Q: What does LAK on r²SCAN geometries give for an O atom (bonded to 2 In, 1 Ga and 1 Zn; 2.74 Å from the defect) at an O vacancy (charge 0; the missing O was bonded to 1 In, 1 Ga and 1 Zn; nearest metals Ga at 1.5 Å, Zn at 1.8 Å, In at 1.8 Å, In at 3.4 Å and Zn at 3.4 Å) in amorphous InGaZnO4 (cooled at 3 K/ps) (remark: such values missed their lab check; a learned potential made the glass)?
A: The NQCC C_Q for ¹⁷O is 4.50 MHz.

Q: What does LAK on r²SCAN geometries give for an O atom (bonded to 3 In and 1 Ga; 2.99 Å from the defect) at interstitial H (charge +1; as a hydroxyl; nearest metals Ga at 2.3 Å, Ga at 2.5 Å, Ga at 2.5 Å, In at 2.6 Å and Zn at 3.0 Å) in non-crystalline In–Ga–Zn oxide with [In]:[Ga]:[Zn] = 2:2:1 (remark: such values missed their lab check; a learned potential made the glass)?
A: The NQCC C_Q for ¹⁷O is -3.43 MHz.